DFT results

When Cd2BeO3 (Cmc21) is calculated with r2SCAN meta-GGA, the E_f is -1.7 eV per atom.
We ran DFT (PBEsol) on CsAg7Bi8F32 (I4/mmm) and found that its E_f is -2.0 eV per atom.
We ran r2SCAN+rVV10 on Mg4SbTe2I (I-42m) and found that its E_f is -0.8 eV per atom.
We ran DFT-LDA on Ca2Os3Zn (P6_3/mmc) and found that its E_f is 0.0 eV per atom.